We ran LAK on FeNiP in P4/nmm (remark: doubtful: it includes the strain energy of another functional's geometry) and found that its formation energy per atom is -0.2 eV/atom.

When Rb5AuO2Te in P4/mmm is calculated with r²SCAN, the formation energy per atom is -1.2 eV/atom.